DFT results

Within one-shot HSE06 on r2SCAN+rVV10 orbitals and geometries, an M-phase (P21/c) ZrO₂ (001) film with 2 layers of metal ions and vacuum on both sides (per face and per 27 Å² cell: 2 O exchanged, each for 2 F) (remark: not checked against measurements; the k-mesh can miss a band edge) is found to have an EA (bulk band edge, mean of both faces) of 5.13 eV.

a free-standing (010) slab of polar orthorhombic (Pca21) HfO₂ with 4 cation layers (P ∥ c, 2 H₂O(ads) per face, 26 Å² cell) was studied in HSE06 on r2SCAN+rVV10 geometries (remark: not checked against measurements; sensitive to the arrangement of H; the k-mesh can miss a band edge), where its EA (bulk band edge, mean of both faces) equals 1.87 eV.